Calculated properties

With DFT (PBE), we obtain for ZnSiN2 in R3m a directionally averaged hole effective mass (harmonic mean) of 0.589 mₑ, a modulus of rigidity (Hill average) of 91.10 GPa, a polycrystalline Young's modulus (Hill) of 231.1 GPa, an elastic constant C$_{11}$ of 310.8 GPa and an elastic constant C$_{12}$ of 106.8 GPa.
With DFT (PBE), we obtain for tetragonal Ta$_2$Zr in #139 (under uniaxial strain of +3% in the [001] direction) a calculated bandgap energy of 0.00 eV.
With PBE+D3(BJ), we obtain for trigonal CuSbPCl in #156 a ΔE$_f$ of -0.17 eV/atom.
With DFT (PBEsol), we obtain for trigonal GaInSb$_2$ in #156 (at a pressure of 1.5 GPa) a mean atomic volume of 30.6 Å³/atom.